Calculated properties

Compound & System & Theory & Remark & Result \\
\hline
flat, clean (010) facet of MnP-structured PtSi & (1×1) slab & r2SCAN + Boltzmann transport & this method missed its lab check on pure metals & 1 − p, with p the Fuchs specularity parameter (0 for specular reflection) 0.295; surface-scattering contribution to the resistivity–thickness product per surface, thick-film limit, averaged over current directions 8.60 μΩ cm nm; one surface's contribution to (ρ − ρ_0)d in a thick film with current along [100] 10.94 μΩ cm nm; one surface's contribution to (ρ − ρ_0)d in a thick film with current along [001] 6.32 μΩ cm nm; 1 - p, unrelaxed (0 for a specular surface) 0.290; resistivity increase due to surface scattering times film thickness, per surface, for thick films with specularity set to zero 29.11 μΩ cm nm \\
Cl_O in the W(110)/a-SiO2/W(110) stack with 1.8 excess O per nm² & interface 1, 2.2 Å from the electrode's outermost plane, site bonded to 1 Si and 2 W, 8.8×10¹³ /cm² & HSE06 hybrid DFT & one site in one model; the defect moves or rebonds away from this site; only its sign was checked against measurements & electron injection barrier shift (positive = EWF increase) 0.16 eV \\